Calculated properties

[MACE-MPA-0 (machine-learned potential)] cadmium tin antimonide CdSnSb₂ in R3m, rhombohedral, +0.75% uniaxial strain along [1-100]: volume per atom = 36.0 Å³ per atom